1. Cd2SSe [P3m1], -4.5% biaxial strain in the (0001) plane: DFT-LDA mean atomic volume 24.4 A^3/atom
2. SnIn2ZnO6 [P-6m2, no. 187], at 5 GPa: DFT-LDA mean atomic volume 12.1 A^3/atom
3. TiZrSr2O6 [Fm-3m, no. 225], +3% uniaxial strain along [111], other dimensions held: mBJ theoretical minimum direct band gap 3.327 eV
4. NiCo2RuSi8 [Cm, no. 8], +2% uniaxial strain along [001]: GGA-PBEsol near-Fermi-level density of states (DOS, window half-width ≈ 0.4 eV) 0.351 states/eV per atom, energy relative to the unstrained structure 2.482 meV atom⁻¹, uniaxial stress (tension positive) 2.926 GPa
5. MgCdSSe [Pmm2, no. 25]: GGA-PBEsol polycrystalline shear modulus in the Voigt-Reuss-Hill approximation 16.23 GPa, polycrystalline Young's modulus (Hill) 44.26 GPa, ν_VRH 0.363, longitudinal sound velocity v_l (polycrystalline) 4.313 km/s, polycrystalline transverse sound velocity 1.997 km/s
6. SnSiO4 [C2221], -2% biaxial strain in the (001) plane: GGA-PBEsol mean atomic volume 15.6 A^3/atom
7. PbSc2TiO6 [R32], at 6 GPa: CHGNet 0.3.0+D3(BJ) (machine-learned potential) mean atomic volume 12.2 A^3/atom
8. Fe (elemental iron) [Fm-3m, no. 225]: GGA-PBEsol (remark: doubtful) bulk modulus B 298 GPa; vs measured: Fe (bcc, Im-3m): bulk modulus = 160 GPa
9. wurtzite cadmium monosulfide: GGA-PBEsol mass density 4.832 g/cc, average distance from each atom to its closest neighbor 2.525 Å, a-axis length 4.130 Å, lattice parameter c 6.722 Å, avg. NN distance at the Cd site (4 neighbors) 2.526 Å; vs measured: density = 4.84 g/cm³ (300 K), a = 4.16, c = 6.756 Å (wurtzite)
10. ScPO4 (scandium(III) phosphate) [I-4, no. 82]: GGA-PBEsol (remark: doubtful) harmonic mean of the directional hole effective masses 2.008 m_0
11. ordered Si0.5Ge2.5N4 [I-4, no. 82]: GGA-PBEsol mean atomic volume 11.0 A^3/atom
12. Ni4CoSi10 [R-3m, no. 166]: LAK near-Fermi-level density of states (DOS, window half-width ≈ 0.4 eV) 0.188 states/eV per atom